Task: estimate the r2SCAN meta-GGA result for Y$_2$MgC (P6$_3$/mmc).
Answer: ΔE$_f$ -0.3 eV/atom